{"compound": "MnIr5Al4", "space_group": "P4/mmm", "system": "(001) surface, ending in Ir over Al", "method": "r²SCAN", "E_vac − E_F [eV]": 4.71}